Calculated properties

PET-OMat-S (machine-learned potential) gives Ta3Nb4Ru7 in P4mm (+0.75% biaxial strain in the (001) plane) an energy relative to the unstrained cell of 1.394 meV/atom and a mean in-plane stress, positive in tension of 1.829 GPa.
GFN1-xTB (tight binding) gives zinc-blende GaAs in F-43m (-1.5% uniaxial strain along [111]) an energy relative to the unstrained cell of 1.366 meV/atom and a uniaxial stress, positive in tension of -1.263 GPa.
PET-OMAD-S (machine-learned potential) predicts that C3Si3Ta5Ti in Cm (-0.75% (001) biaxial strain) has an energy relative to the unstrained cell of 1.820 meV/atom and a mean in-plane stress, positive in tension of -2.718 GPa.
GFN1-xTB (tight binding) predicts that GeSi7 in R3m (-2.25% (0001) biaxial strain) has an energy relative to the unstrained cell of 13.09 meV/atom and a mean in-plane stress, positive in tension of -4.329 GPa.
vdW-DF-cx gives Mg4SSe3 in Pm (uniaxial [001] strain of -3.6%) an energy relative to the unstrained cell of 4.310 meV/atom and a uniaxial stress, positive in tension of -1.374 GPa.
PET-OMat-S (machine-learned potential) predicts that NdS in Fm-3m (+1% (001) biaxial strain) has an energy relative to the unstrained cell of 3.179 meV/atom and a mean in-plane stress, positive in tension of 2.075 GPa.
r2SCAN predicts that Ga3AsP2O12 in C2 (-1.6% biaxial strain in the (001) plane) has an energy relative to the unstrained cell of 2.099 meV/atom and a mean in-plane stress, positive in tension of -1.201 GPa.
PET-MAD-S 1.6 (machine-learned potential) predicts that monoclinic HfO2 in P21/c (-4.5% biaxial strain in the (010) plane, other dimensions held) has an energy relative to the unstrained cell of 57.98 meV/atom and a mean in-plane stress, positive in tension of -18.99 GPa.
GFN1-xTB (tight binding) gives Al3As2P in I-4m2 ([100] axis strained by -2.25%, remaining dimensions unchanged) an energy relative to the unstrained cell of 4.213 meV/atom and a uniaxial stress, positive in tension of -2.854 GPa.
Stillinger-Weber (force field) predicts that 10H-SZn (+1.5% (0001) biaxial strain) has an energy relative to the unstrained cell of 2.593 meV/atom and a mean in-plane stress, positive in tension of 1.394 GPa.
rigid-ion Morse (force field) predicts that O4TiZr in Pmma (uniaxial [010] strain of +0.75%) has an energy relative to the unstrained cell of 0.832 meV/atom and a uniaxial stress, positive in tension of 2.720 GPa.
MACE-MPA-0 (machine-learned potential) predicts that Al3AuHf2 in R-3m (-1.2% (11-20) biaxial strain) has an energy relative to the unstrained cell of 4.895 meV/atom and a mean in-plane stress, positive in tension of -3.787 GPa.
PET-OMat-S (machine-learned potential) gives AlNbO4 in Cmmm (+1% biaxial strain in the (001) plane) an energy relative to the unstrained cell of 2.553 meV/atom and a mean in-plane stress, positive in tension of 3.718 GPa.
PET-OMAD-S (machine-learned potential) gives Cu2InSe4Tl in I-4 (uniaxial [001] strain of +1.2%) an energy relative to the unstrained cell of 0.319 meV/atom and a uniaxial stress, positive in tension of 0.362 GPa.
EAM (force field) predicts that Ag4AlCu3 in Pmm2 (+1% (100) biaxial strain) has an energy relative to the unstrained cell of 1.613 meV/atom and a mean in-plane stress, positive in tension of 1.685 GPa.
PET-MAD-S 1.6+D3(BJ) (machine-learned potential) predicts that W2SSe3 in P3m1 (+0.75% biaxial strain in the (0001) plane) has an energy relative to the unstrained cell of 1.783 meV/atom and a mean in-plane stress, positive in tension of 1.880 GPa.
PET-OMat-S (machine-learned potential) gives TaNbC2 in P-6m2 (+2.25% biaxial strain in the (10-10) plane) an energy relative to the unstrained cell of 18.97 meV/atom and a mean in-plane stress, positive in tension of 11.47 GPa.
PET-OMat-S (machine-learned potential) predicts that Ag12SbSn3 in Pmm2 (uniaxial [001] strain of +1.6%) has an energy relative to the unstrained cell of 0.731 meV/atom and a uniaxial stress, positive in tension of 0.702 GPa.
MACE-MPA-0 (machine-learned potential) gives InPPt5 in P4/mmm (+0.75% (001) biaxial strain) an energy relative to the unstrained cell of 1.584 meV/atom and a mean in-plane stress, positive in tension of 2.061 GPa.
GFN1-xTB (tight binding) predicts that MoSSe in C2/m (-1% (100) biaxial strain) (remark: doubtful: it relaxed to a cell whose proportions differ from the given one's by over 8%) has an energy relative to the unstrained cell of 2.022 meV/atom and a mean in-plane stress, positive in tension of -1.741 GPa.
LDA predicts that Ca3SnI8 in P3m1 (+1% biaxial strain in the (0001) plane, other dimensions held) has an energy relative to the unstrained cell of 1.064 meV/atom and a mean in-plane stress, positive in tension of 0.442 GPa.
EAM (force field) gives A15 AuTa3 (-0.75% (001) biaxial strain) an energy relative to the unstrained cell of 2.075 meV/atom and a mean in-plane stress, positive in tension of -2.356 GPa.
PET-OMAD-S (machine-learned potential) gives As3Ga4Sb in R3m (-2.4% (0001) biaxial strain, out-of-plane dimension fixed) an energy relative to the unstrained cell of 13.24 meV/atom and a mean in-plane stress, positive in tension of -3.873 GPa.
PET-MAD-S 1.6 (machine-learned potential) gives CdO8W2Zn in P2 (+1.6% (100) biaxial strain) an energy relative to the unstrained cell of 3.668 meV/atom and a mean in-plane stress, positive in tension of 3.084 GPa.
PET-OMAD-S (machine-learned potential) predicts that cubic BaO3Ti in Pm-3m ([110]–[001] shear strain: +0.75%) has an energy relative to the unstrained cell of 0.275 meV/atom and a shear stress of 0.928 GPa.
GFN1-xTB (tight binding) gives Al2As3Ga2P in P-4m2 (+1% (001) biaxial strain) an energy relative to the unstrained cell of 1.223 meV/atom and a mean in-plane stress, positive in tension of 0.831 GPa.
PBEsol gives Ti2TaRu3 in Cmmm (+0.75% shear strain between [001] and [100]) an energy relative to the unstrained cell of 0.249 meV/atom and a shear stress of 0.736 GPa.
PBE+D3(BJ) predicts that cuprite (Cu2O) (+1% (111) biaxial strain) (remark: doubtful: it includes the strain energy of another functional's geometry) has an energy relative to the unstrained cell of 0.494 meV/atom.
PET-OMat-S (machine-learned potential) predicts that a 2D slab of NbS2Se2W (uniaxial strain of -1% parallel to the shortest primitive vector) has an energy relative to the unstrained cell of 0.775 meV/atom and a uniaxial stress, positive in tension of -0.854 N/m.
PBEsol predicts that FeCoGa2 in P4/mmm (-2.4% uniaxial strain along [110]) (remark: doubtful) has an energy relative to the unstrained cell of 6.005 meV/atom.
PBEsol predicts that CdCu3O4 in Pm (+3.6% (001) biaxial strain, out-of-plane dimension fixed) (remark: doubtful) has an energy relative to the unstrained cell of 25.72 meV/atom.
MACE-MPA-0 (machine-learned potential) predicts that C2SiSn in P-4m2 (+1.6% (001) biaxial strain) has an energy relative to the unstrained cell of 4.557 meV/atom and a mean in-plane stress, positive in tension of 3.387 GPa.